DFT results

Formula & System & Functional & Remark & Binding energy (positive if bound) relative to interstitial H 4.3 Å into the amorphous Si3N4 (Fermi level at the VBM of Si) [eV] & Binding energy (positive if bound) relative to interstitial H 4.3 Å into the amorphous Si3N4 (Fermi level at mid-gap of Si) [eV] & Binding energy (positive if bound) relative to interstitial H 4.3 Å into the amorphous Si3N4 (Fermi level at the CBM of Si) [eV] \\
\hline
H-decorated N dangling bond at an Si–N–Si site close to the Si$_{3}$N$_{4}$-on-Si(001) interface & 3.4 Å into the amorphous Si3N4 from interface 1 & HSE & one site in one model; a lower structure may be missing; not checked against measurements & 1.34 & 1.34 & 1.34 \\